First-principles data

According to GGA-PBE, TiN [I4/mmm] (with +2.25% equibiaxial strain applied parallel to (001)) has a lattice constant a of 3.071 Å and a cell parameter along the c axis of 4.211 Å.
At the PBE+D3(BJ) level, an isolated sheet of InGaSe$_2$ [R3m] (1 monolayer) shows a calculated E$_{gap}$ of 1.60 eV.
According to WC, the (111) surface of Co [Fm-3m] (10.0 Å film) (remark: doubtful: it includes the strain energy of another functional's geometry) has a surface energy of 2.49 J/m². When Co (Fm-3m) is measured, the mean surface energy is 1.95 J/m² (solid-vapour, near melting point).
At the GGA-PBE level, PbCSi$_6$ [R3m] shows a calculated E$_{gap}$ of 0.00 eV.
At the GGA-PBE level, the (110) facet of zinc blende InBi (14.5 Å slab) shows a surface energy of 0.26 J/m².
At the GGA-PBEsol level, a Hf$_\text{Ti}$ center in TiNi$_3$As$_4$ [P$\bar{3}$m1] (1 out of 4) shows a density of electronic states g(E) within roughly 0.4 eV on either side of the Fermi level of 0.493 states/eV per atom.
According to PBE+D3(BJ), a P$_\text{Se}$ center (next to 3 Nb) in WNbS$_2$Se$_2$ [P3m1] (1 out of 8) has an energy of substitution of 1.54 eV.
At the GGA-PBE level, the (001) surface of rock-salt AgCl [Fm-3m] (11.2 Å film) (remark: doubtful) shows a nearest-neighbor distance averaged over all atoms of 2.767 Å and a minimum nearest-neighbour distance of 2.742 Å.
At the GGA-PBEsol level, Mg$_6$Zn$_2$Te$_7$Se [Imm2] shows a cell volume per atom of 25.1 Å³ per atom.
According to GGA-PBEsol, the (11$\bar{2}$0) facet of MnSb [P6$_3$/mmc] (4.0 Å slab) has a density of electronic states g(E) within roughly 0.2 eV on either side of the Fermi level of 0.659 states/eV per atom, a spin polarization near E$_F$ of -21.55 % and a largest local magnetic moment (spin contribution) of 3.008 μB.
According to r²SCAN, the (11-20) surface of AuCoAs2 [P-3m1] (5.8 Å film) has a density of electronic states g(E) within roughly 0.2 eV on either side of the Fermi level of 0.785 states/eV per atom.
At the GGA-PBEsol level, vanadium substituting for tungsten in W$_2$B [I4/mcm] (1 out of 16) shows an energy of substitution of -0.71 eV.
At the PBE+D3(BJ) level, SnSSe [P6$_3$mc] shows a lattice constant a of 3.754 Å, a cell parameter along the c axis of 11.78 Å, a density of 5.308 g/cm^3, a nearest-neighbor distance averaged over all atoms of 2.643 Å and an average layer spacing d$_{avg}$ of 5.891 Å.
At the GGA-PBE level, the (101) facet of Cu$_2$TlSe$_2$ [I4/mmm] (11.0 Å slab) shows a work function Φ of 5.21 eV.
According to r2SCAN+SOC, a neutral C interstitial in TiTaCN [R3m] (28-atom cell, from the pure elements) (remark: doubtful: it includes the strain energy of another functional's geometry) has a formation energy of 5.22 eV.
At the GGA-PBEsol level, Zn$_2$ScInAl$_2$O$_8$ [C2/m] shows a m$_e$* of 0.30 m_0.
According to GGA-PBE, Pb$_2$GeSi$_3$N$_8$ [Pm] has an average distance between Pb and its 4 nearest neighbours of 2.137 Å.
At the r²SCAN level, the (110) facet of Ge [Ia$\bar{3}$] (9.8-Å-thick slab passivated with hydrogen) shows a conduction band minimum below the vacuum level of 4.20 eV.
At the GGA-PBEsol level, GaAl$_3$As$_4$ [C2/m] (with -1.2% equibiaxial strain applied parallel to (11$\bar{2}$0)) shows a density of electronic states g(E) within roughly 0.4 eV on either side of the Fermi level of 0.293 states/eV per atom.
According to GLLB-SC, SnGeSb$_4$Te$_8$ [C2/m] has a m$_e$* of 0.12 m_0.
According to PET-OMat-S (machine-learned potential), Se substituting for As (site 2 of 2) in Nb4As3P [C2] (1 in 12) has an energy of substitution of -0.06 eV.
According to GGA-PBEsol, a Va$_\text{Al}^{0}$ center (site 3 of 4) in InAl$_4$Sb$_5$ [P1] (30-atom supercell) has an average nearest-neighbor outward relaxation at the defect site of -0.308 Å and a maximum host-atom displacement of 0.360 Å.
At the GGA-PBEsol level, the (10$\bar{1}$0) facet of SiGe$_5$C$_6$ [P31m] (4.8 Å slab) shows a conduction band minimum below the vacuum level of 4.72 eV.
At the r²SCAN level, Mg$_6$Sb$_3$As [R$\bar{3}$m] shows a ΔE$_f$ of -0.44 eV/atom.